| formula | system | functional | remark | reactant adsorption energy (negative if bound) [eV] | ΣE(isolated products) − ΣE(isolated reactants) [eV] | reaction energy from separated reactants to adsorbed products [eV] | energy required to desorb the volatile reaction product [eV] |
|---|---|---|---|---|---|---|---|
| Si(110) surface with each topmost Si atom bonded to one H atom | etch step (*Si)(*SiH)2SiH + HF(g) → (*Si)(*SiH)2SiF + H2(g) (HF replacing H), periodic slab with a lateral area of 1.25 nm² | rev-vdW-DF2//r2SCAN+rVV10 | not checked against measurements | -0.12 | -0.98 | -1.02 | 0.04 |